gas-phase reaction ScCl2I → ScCl2 + I; PBE0-D3(BJ); Sc-I bond length to the leaving ligand in the reactant: 2.646 Å; total WMBO to the leaving ligand: 1.00; relaxed force constant of the bond that breaks: 151 N/m; Bader fragment charge of the leaving ligand before dissociation: -0.62 e; non-ZPE-corrected dissociation energy to fragments in their unrelaxed geometries: 383 kJ mol⁻¹
hydroxyl-covered β-Ga2O3(010) surface bearing 5.8 terminal and 5.8 bridging OH groups nm⁻², reaction O-H* + SnI4 → O-SnI3* + HI (first ligand exchange), A = 1.37 nm² per surface cell; r2SCAN+rVV10; Sn-O bond length of the newly formed bond in the product: 1.97 Å
gas-phase dissociative ionization e⁻ + ZrCl(NMe2) → ZrCl + NMe2⁺ + 2 e⁻; r2SCAN-D4//ωB97X-D3(BJ) (remark: not checked against measurements; a ground state's spin is unsure; the ion is taken intact, though it has a lower isomer); minimum energy thermochemically required for the reaction at 0 K: 12.44 eV
isolated Co⁰–Re⁰ atom pair, ΔE = E_pair − ΣE_atom, lowest electronic state identified; scalar-relativistic PBE0 (remark: not checked against measurements; lacks spin-orbit coupling, which matters here); interaction energy ΔE_int at 1.6 Å: 4.829 eV; interaction energy ΔE_int at 1.8 Å: 1.069 eV; interaction energy ΔE_int at 2 Å: -0.685 eV
amorphous Ga-Zn oxide (Ga:Zn = 1:5), Zn atom (bonded to 4 O at 1.90 to 2.06 Å) (the lower in coupling of 2 such), defect-free, quenched sample 1; r2SCAN with semicore states (remark: such values missed their lab check; a learned potential made the glass); ⁶⁷Zn C_Q: -26.5 MHz
single Pd adatom on free-standing monolayer h-BN with one B monovacancy under 6% biaxial tensile strain, as adsorbed, periodic sheet model with 71 atoms; HSE06+rVV10 on r2SCAN+rVV10 geometries; HOMO energy relative to the vacuum level on the atom's side: -5.90 eV; LUMO energy relative to the vacuum level on the atom's side: -4.24 eV
bare Cu(111) surface, ordered monolayer of the alcohol C18H38O (R-OH → RO* + ½ H2, R = octadecyl), areal density 4.55 nm⁻², 1-molecule supercell; rev-vdW-DF2 (remark: this kind of calculation missed its lab check; such changes were mostly too negative); ΔΦ: -1.64 eV
gas-phase dissociative ionization e⁻ + SiH3(CH2tBu) → SiH2(CH2tBu) + H⁺ + 2 e⁻; ωB97M-V//ωB97X-D3(BJ) (remark: not checked against measurements); minimum energy thermochemically required for the reaction at 0 K: 17.40 eV
initially bare amorphous InGaZnO4, after adsorbing 1.7 HBr per nm², reaction HBr(g) → HBr(surface, split or whole), 1.16 nm² cell; HSE06//r2SCAN+rVV10 (remark: not checked against measurements; a rebuilt layer, which a real surface needn't reach; one patch of a glass that a learned potential made); mean ΔE_rxn from zero up to this coverage: -2.36 eV; mean differential reaction energy over the coverage step from 0.9 per nm² to this coverage: -2.16 eV
reaction Ta(N(CH3)2)(NH2)* → Ta(N(CH3)2)* + NH2* on N-terminated ε-TaN(10-11); rev-vdW-DF2 (remark: this method missed its lab check); activation energy from the adsorbed reactant: 0.83 eV
WGe2 (Pnma, orthorhombic), geometry optimized at the r²SCAN level, axis convention b < a < c; r2SCAN with spin–orbit coupling + Boltzmann transport with a constant mean free path (remark: the same calculation in r2SCAN missed its lab check; a component's sign depends on the scattering that is assumed); weak-field ordinary Hall coefficient at 295 K with the magnetic field along the a axis: 35.1 ×10⁻¹⁰ m³/C; normal Hall coefficient at 295 K (low field along b, negative for n-type conduction): -44.5 ×10⁻¹⁰ m³/C; R_H (ordinary, B → 0, B ∥ c, T = 295 K, negative if electron-like): 8.81 ×10⁻¹⁰ m³/C; ordinary Hall coefficient R_0 in the weak-field limit at 295 K, averaged over directions (negative for electron-like carriers): -0.181 ×10⁻¹⁰ m³/C
amorphous 1:3:6 indium-gallium-zinc oxide, H atom (neighbours Zn at 1.70 Å (which has 3 O), Zn at 1.75 Å (3 O); nearest O at 2.55 and 2.65 Å) at interstitial H (charge -1; as H on metal; nearest metals Zn at 1.7 Å, Zn at 1.7 Å, Zn at 2.9 Å, Ga at 3.0 Å and Zn at 3.3 Å); HSE06 on r2SCAN geometries (remark: such values missed their lab check, which had only other elements; a learned potential made the glass; usually not the lowest form at this charge; includes a lasting rearrangement of the glass); ²H NMR quadrupolar coupling parameter C_Q: 0.064 MHz; asymmetry η_Q of the quadrupole coupling tensor: 0.20